r²SCAN gives K2SrBe2F8 (R-3m, No. 166) a crystallographic density Dx of 3.28 g/cm3, a signed distance to the hull of all other phases (positive above) of 0 meV per atom and a cohesive energy per atom of 5.00 eV per atom. r²SCAN gives V5Si3B (P6_3/mcm, No. 193) a crystallographic density Dx of 5.43 g/cm3, a signed distance to the hull of all other phases (positive above) of 1 meV per atom, a cohesive energy per atom of 5.52 eV per atom and a density of states at the Fermi level of 0.56 per eV per atom. r²SCAN predicts that boron nitride (P6_3/mmc, No. 194) has a crystallographic density Dx of 2.21 g/cm3 and a cohesive energy per atom of 6.87 eV per atom. Experiment gives it a density of 2.18 g/cm³ (hexagonal (h-BN)) and a cohesive energy of 6.6 eV per atom (hexagonal). r2SCAN+rVV10 predicts that HgCdO2 (C2/m, No. 12) has a crystallographic density Dx of 9.53 g/cm3, a signed distance to the hull of all other phases (positive above) of -13 meV per atom and a cohesive energy per atom of 2.84 eV per atom. r²SCAN predicts that MgB2O4 (I-4) has a crystallographic density Dx of 3.15 g/cm3, a signed distance to the hull of all other phases (positive above) of 50 meV per atom and a cohesive energy per atom of 6.35 eV per atom. r²SCAN gives Hf2CS MAX phase a crystallographic density Dx of 11.21 g/cm3, a signed distance to the hull of all other phases (positive above) of -45 meV per atom, a cohesive energy per atom of 7.31 eV per atom and a density of states at the Fermi level of 0.14 per eV per atom. r²SCAN predicts that MnSn (P4/nmm, No. 129) has a crystallographic density Dx of 7.33 g/cm3, a signed distance to the hull of all other phases (positive above) of 147 meV per atom, a cohesive energy per atom of 3.15 eV per atom and a density of states at the Fermi level of 0.52 per eV per atom. r²SCAN gives β-sodium aluminum dioxide a crystallographic density Dx of 2.77 g/cm3, a signed distance to the hull of all other phases (positive above) of -107 meV per atom and a cohesive energy per atom of 5.40 eV per atom. In experiments on it, the density is 2.754 g/cm³ (orthorhombic). r²SCAN gives perovskite calcium ferrate(IV) (Pnma, No. 62) a crystallographic density Dx of 4.54 g/cm3, a signed distance to the hull of all other phases (positive above) of -27 meV per atom, a cohesive energy per atom of 5.33 eV per atom and a density of states at the Fermi level of 0.18 per eV per atom. r2SCAN+rVV10 predicts that TlYSe2 (R-3m, No. 166) has a crystallographic density Dx of 6.56 g/cm3, a signed distance to the hull of all other phases (positive above) of -57 meV per atom and a cohesive energy per atom of 4.63 eV per atom. Experimentally, TlYSe2 (monoclinic) has a density of 6.34 g/cm³ (X-ray). r²SCAN gives NdTa2O6F (Imma, No. 74) a crystallographic density Dx of 7.21 g/cm3 and a signed distance to the hull of all other phases (positive above) of 63 meV per atom. r²SCAN gives Th2Cu2Pb (P4/mbm, No. 127) a crystallographic density Dx of 11.34 g/cm3, a signed distance to the hull of all other phases (positive above) of 34 meV per atom, a cohesive energy per atom of 4.78 eV per atom and a density of states at the Fermi level of 0.70 per eV per atom.